Computed values

Formula  Space group  Case  Functional  H-As bond distance at the defect in the 64-site cell with one k-point [Å]
cubic BAs  F-43m  As on B's site next to interstitial H, charge -1, C3v symmetry  HSE06 at r²SCAN's lattice  1.593